[HSE] potassium hydrosulfide [Cmcm], substitutional phosphorus impurity at the sulfur site (P_S), on 1 of 8 sublattice sites: unit cell dimension a = 4.701 angstrom, b-axis lattice constant = 7.107 angstrom, c-axis lattice parameter = 8.508 angstrom, average distance from the dopant site to its nearest neighbor = 1.430 angstrom, relative variation of the volume per atom = 1.713 %
[r²SCAN] KLaTa2O6 [Fm-3m], F substituting for O, 8.33% F: electronic density of states near the Fermi level (within about 0.4 eV) = 0.271 states/eV per atom
[PET-MAD-S 1.6 (machine-learned potential)] Zr2Pd2Ag2InAl [P-4m2], neutral aluminum-on-indium antisite (Al_In), supercell size: 32 atoms, reference: pure elements: formation enthalpy = -0.15 eV
[AM05] CaPb2SnTe4 [P2/m]: calculated energy gap = 0.56 eV